First-principles data

Compound & Case & Theory & Remark & Result \\
\hline
amorphous indium gallium zinc oxide with an atomic ratio of In:Ga:Zn = 1:3:2 & O atom (bonded to 2 In and 1 Ga; 3.66 Å from the defect) at interstitial H (charge -1; as a hydroxyl; nearest metals Ga at 2.4 Å, Zn at 2.5 Å, In at 3.1 Å, Ga at 3.4 Å and Zn at 3.7 Å) & HSE06 on r²SCAN geometries & such values missed their lab check; a learned potential made the glass; it may ionize in a larger cell; metals trap two of the electrons, and in HSE06 such forms are almost never as stable as charge +1 & C_Q (e²qQ/h) of ¹⁷O 4.38 MHz \\
InGaZnO₄ (amorphous, quench rate = 270 K/ps) & O atom (bonded to 1 Ga and 2 Zn; to 1 Ga and 3 Zn without the defect; 3.06 Å from the defect) at interstitial H (charge -1; as H on metal; nearest metals Zn at 1.6 Å, In at 2.1 Å, Ga at 2.3 Å, Ga at 2.9 Å and Ga at 3.0 Å) & DFT-r2SCAN & such values missed their lab check; a learned potential made the glass; usually not the lowest form at this charge & C_Q (e²qQ/h) of ¹⁷O 5.35 MHz; electric-field-gradient (EFG) asymmetry η 0.49 \\
non-crystalline In-Ga oxide of metal composition In:Ga = 1:1 & O atom (bonded to 2 In and 1 Ga; 2.98 Å from the defect) at an O vacancy holding one H (charge +1; as H on metal; the missing O was bonded to 2 In and 2 Ga; nearest metals In at 2.2 Å, Ga at 2.4 Å, Ga at 2.4 Å, In at 2.8 Å and Ga at 3.4 Å) & LAK on r²SCAN geometries & such values missed their lab check; a learned potential made the glass & C_Q (e²qQ/h) of ¹⁷O -4.41 MHz \\
amorphous indium gallium zinc oxide with an atomic ratio of In:Ga:Zn = 4:2:3 & O atom (bonded to 1 In, 1 Ga and 1 Zn; 2.52 Å from the defect) at an O vacancy (charge 0; the missing O was bonded to 2 In, 1 Ga and 1 Zn; nearest metals In at 1.7 Å, Zn at 1.9 Å, In at 2.5 Å, Ga at 2.6 Å and Zn at 3.5 Å) & DFT-r2SCAN & such values missed their lab check; a learned potential made the glass; it may ionize in a larger cell & C_Q (e²qQ/h) of ¹⁷O 3.64 MHz; electric-field-gradient (EFG) asymmetry η 0.31 \\
amorphous indium gallium zinc oxide with an atomic ratio of In:Ga:Zn = 1:1:2 & O atom (bonded to 2 In and 2 Zn; 2.75 Å from the defect) at an O vacancy holding one H (charge +1; as H on metal; the missing O was bonded to 1 In and 2 Zn; nearest metals Zn at 1.8 Å, Zn at 1.9 Å, In at 2.8 Å, Zn at 2.8 Å and Zn at 3.3 Å) & LAK on r²SCAN geometries & such values missed their lab check; a learned potential made the glass; the sign means little, as η is near 1 & C_Q (e²qQ/h) of ¹⁷O -2.87 MHz \\
amorphous In-Ga-Zn oxide (In:Ga:Zn = 1:2:1) & O atom (bonded to 2 In and 2 Zn; 2.92 Å from the defect) at an O vacancy (charge +2; the missing O was bonded to 2 Ga and 1 Zn; nearest metals Zn at 2.2 Å, Ga at 2.3 Å, Ga at 2.6 Å, Zn at 3.3 Å and Zn at 3.5 Å) & HSE06 on r²SCAN geometries & such values missed their lab check; a learned potential made the glass & C_Q (e²qQ/h) of ¹⁷O 1.95 MHz \\
amorphous In₂O₃ (a-In₂O₃) & O atom (bonded to 3 In; 2.65 Å from the defect) at an O vacancy holding one H (charge -1; as H on metal; the missing O was bonded to 3 In; nearest metals In at 1.8 Å, In at 1.9 Å, In at 2.2 Å, In at 3.5 Å and In at 3.5 Å) & LAK on r²SCAN geometries & such values missed their lab check; a learned potential made the glass; it may ionize in a larger cell; metals trap two of the electrons, and in HSE06 such forms are almost never as stable as charge +1 & C_Q (e²qQ/h) of ¹⁷O 3.57 MHz \\
non-crystalline In-Ga oxide of metal composition In:Ga = 1:2 & O atom (bonded to 1 In and 2 Ga at 1.85 to 2.07 Å) (the lower in coupling of 2 such), defect-free, quenched sample 1 & LAK on r²SCAN geometries & such values missed their lab check; a learned potential made the glass & C_Q (e²qQ/h) of ¹⁷O 4.26 MHz \\
non-crystalline Ga-Zn oxide of metal composition Ga:Zn = 1:1 & O atom (bonded to 3 Ga; 3.10 Å from the defect) at an O vacancy (charge +2; the missing O was bonded to 2 Ga and 1 Zn; nearest metals Zn at 2.7 Å, Ga at 2.7 Å, Ga at 3.1 Å, Zn at 3.7 Å and Ga at 3.8 Å) & HSE06 on r²SCAN geometries & such values missed their lab check; a learned potential made the glass; the sign means little, as η is near 1 & C_Q (e²qQ/h) of ¹⁷O -6.72 MHz \\
amorphous indium gallium zinc oxide with an atomic ratio of In:Ga:Zn = 4:1:1 & O atom (bonded to 4 In at 2.08 to 2.52 Å), defect-free, quenched sample 2 & HSE06 on r²SCAN geometries & such values missed their lab check; a learned potential made the glass & C_Q (e²qQ/h) of ¹⁷O 3.26 MHz \\
amorphous In-Ga-Zn oxide (In:Ga:Zn = 2:1:1) & O atom (bonded to 1 In, 1 Ga and 2 Zn at 1.86 to 2.24 Å), defect-free, quenched sample 2 & LAK on r²SCAN geometries & such values missed their lab check; a learned potential made the glass & C_Q (e²qQ/h) of ¹⁷O -1.86 MHz \\
amorphous indium gallium zinc oxide with an atomic ratio of In:Ga:Zn = 3:1:1 & O atom (bonded to 2 In and 1 Ga; 2.78 Å from the defect) at interstitial H (charge +1; as a hydroxyl; nearest metals Zn at 2.4 Å, In at 2.6 Å, Ga at 2.7 Å, In at 3.1 Å and In at 3.1 Å) & HSE06 on r²SCAN geometries & such values missed their lab check; a learned potential made the glass & C_Q (e²qQ/h) of ¹⁷O 3.67 MHz \\
non-crystalline In-Zn oxide of metal composition In:Zn = 1:2 & O atom (bonded to 3 In and 1 Zn at 2.08 to 2.40 Å), defect-free, quenched sample 2 & DFT-r2SCAN & such values missed their lab check; a learned potential made the glass & C_Q (e²qQ/h) of ¹⁷O 2.65 MHz; electric-field-gradient (EFG) asymmetry η 0.45 \\
non-crystalline In-Zn oxide of metal composition In:Zn = 1:3 & O atom (bonded to 4 Zn at 1.98 to 2.01 Å), defect-free, quenched sample 2 & LAK on r²SCAN geometries & such values missed their lab check; a learned potential made the glass & C_Q (e²qQ/h) of ¹⁷O 1.79 MHz \\
amorphous In-Ga-Zn oxide (In:Ga:Zn = 1:3:6) & O atom (bonded to 1 Ga and 2 Zn; 2.88 Å from the defect) at interstitial H (charge +1; as a hydroxyl; nearest metals Ga at 2.4 Å, Zn at 2.4 Å, Zn at 2.6 Å, Ga at 3.2 Å and Zn at 3.4 Å) & LAK on r²SCAN geometries & such values missed their lab check; a learned potential made the glass & C_Q (e²qQ/h) of ¹⁷O 4.49 MHz \\
non-crystalline Ga-Zn oxide of metal composition Ga:Zn = 1:2 & O atom (bonded to 4 Zn; 3.34 Å from the defect) at an O vacancy (charge +2; the missing O was bonded to 1 Ga and 3 Zn; nearest metals Ga at 2.1 Å, Zn at 2.2 Å, Zn at 2.4 Å, Zn at 3.1 Å and Zn at 3.1 Å) & LAK on r²SCAN geometries & such values missed their lab check; a learned potential made the glass & C_Q (e²qQ/h) of ¹⁷O 3.29 MHz \\
amorphous indium gallium zinc oxide with an atomic ratio of In:Ga:Zn = 5:1:6 & O atom (bonded to 1 Ga and 3 Zn at 1.82 to 2.10 Å), defect-free, quenched sample 4 & r²SCAN with semicore states & such values missed their lab check; a learned potential made the glass & C_Q (e²qQ/h) of ¹⁷O 4.06 MHz \\
non-crystalline In-Ga oxide of metal composition In:Ga = 3:1 & O atom (bonded to 4 In; 3.28 Å from the defect) at an O vacancy (charge 0; the missing O was bonded to 2 In and 1 Ga; nearest metals Ga at 1.6 Å, In at 2.0 Å, In at 2.2 Å, Ga at 3.0 Å and In at 3.5 Å) & HSE06 on r²SCAN geometries & such values missed their lab check; a learned potential made the glass; the sign means little, as η is near 1 & C_Q (e²qQ/h) of ¹⁷O -1.73 MHz \\